Computed values

a-ZnO-SiO2-Ga2O3 (34.1 mol% SiO2 and 13.6 mol% Ga2O3, balance ZnO); r2SCAN+rVV10 (remark: a learned potential made the glass); vibrational specific heat (harmonic, T = 100 K): 0.240 J/(g K); vibrational specific heat (harmonic, T = 150 K): 0.347 J/(g K); vibrational specific heat (harmonic, T = 200 K): 0.431 J/(g K); vibrational specific heat (harmonic, T = 250 K): 0.497 J/(g K); vibrational specific heat (harmonic, T = 300 K): 0.548 J/(g K); vibrational specific heat (harmonic, T = 400 K): 0.619 J/(g K)
a-Bi2O3-Al2O3-WO3-TeO2 (27.9 mol% Bi2O3, 15 mol% Al2O3 and 14.3 mol% WO3, balance TeO2); r2SCAN+rVV10 (remark: a learned potential made the glass); vibrational specific heat (harmonic, T = 500 K): 0.362 J/(g K); vibrational specific heat (harmonic, T = 600 K): 0.374 J/(g K)
a-Y2O3-HfO2-ZrO2 (37.3 mol% ZrO2 and 24.2 mol% Y2O3, balance HfO2); r2SCAN+rVV10 (remark: a learned potential made the glass); vibrational specific heat (harmonic, T = 100 K): 0.155 J/(g K); vibrational specific heat (harmonic, T = 150 K): 0.236 J/(g K); vibrational specific heat (harmonic, T = 200 K): 0.297 J/(g K); vibrational specific heat (harmonic, T = 250 K): 0.341 J/(g K); vibrational specific heat (harmonic, T = 300 K): 0.372 J/(g K); vibrational specific heat (harmonic, T = 400 K): 0.411 J/(g K)
a-Si0.3636N0.1818O0.4545, Hf_Si center; HSE06 (remark: this method failed its lab check in oxides; a learned potential made the glass; HSE06 spreads holes too much in silica; the carrier often lies away from the defect); standard deviation of the (+1/0) charge transition level above the VBM across sites: 0.25 eV
a-In2O3-SnO2-SiO2 (36.1 mol% SnO2 and 25 mol% SiO2, balance In2O3); r2SCAN+rVV10 (remark: a learned potential made the glass; this method failed its lab check; its conductivities tend to be low); AF thermal conductivity at 300 K: 0.700 W/mK; heat diffusivity at 300 K: 0.296 mm²/s
amorphous B2O3/Al2O3-doped SiO2 (17.4 mol% B2O3 and 6.8 mol% Al2O3); r2SCAN+rVV10 (remark: a learned potential made the glass; the cells have voids); high-frequency relative permittivity (ε∞): 2.24; static dielectric constant (electronic + ionic): 4.27
a-ZrO2-BaO (44 mol% BaO, balance ZrO2); r2SCAN+rVV10 (remark: a learned potential made the glass; this method failed its lab check; its conductivities tend to be low); AF thermal conductivity at 300 K: 0.609 W/mK; heat diffusivity at 300 K: 0.304 mm²/s
a-Al2O3-HfO2-SrO (37.9 mol% Al2O3 and 6.9 mol% SrO, balance HfO2); r2SCAN+rVV10 (remark: a learned potential made the glass); vibrational specific heat (harmonic, T = 100 K): 0.145 J/(g K); vibrational specific heat (harmonic, T = 150 K): 0.229 J/(g K); vibrational specific heat (harmonic, T = 200 K): 0.300 J/(g K); vibrational specific heat (harmonic, T = 250 K): 0.356 J/(g K); vibrational specific heat (harmonic, T = 300 K): 0.399 J/(g K); vibrational specific heat (harmonic, T = 400 K): 0.456 J/(g K)
amorphous La2O3-doped HfO2 (7.5 mol% La2O3); r2SCAN+rVV10 (remark: a learned potential made the glass; this method failed its lab check; its conductivities tend to be low); AF thermal conductivity at 300 K: 0.833 W/mK; heat diffusivity at 300 K: 0.336 mm²/s
amorphous Al51Si36B13 oxide; r2SCAN (remark: a learned potential made the glass); total dielectric constant (electronic + ionic): 5.570
amorphous TiO2/Al2O3-doped SiO2 (13.5 mol% TiO2 and 4.2 mol% Al2O3); r2SCAN+rVV10 (remark: a learned potential made the glass); average Born effective charge of Al: 2.68 e; average Born effective charge of O: -1.70 e; average Born effective charge of Si: 3.32 e; average Born effective charge of Ti: 3.81 e
amorphous Ga2O3/Al2O3-doped ZnO (13.9 mol% Ga2O3 and 7.3 mol% Al2O3); r2SCAN+rVV10 (remark: a learned potential made the glass); density: 5.117 g/cc; Young's modulus: 93.719 GPa; cation coordination number (mean): 4.225; average bond length: 1.935 Å; energy of formation from the elements: -1.891 eV atom⁻¹